InB3AsBi3 in Amm2
functional: LAK
remark: doubtful: it includes the strain energy of another functional's geometry
energy of formation: 0.6 eV/atom